First-principles data

## ordered Y₃Sc₀.₅In₀.₅N₄ (P2/m)
r2SCAN results
average of the 6 shortest interatomic distances from the In site: 2.399 Å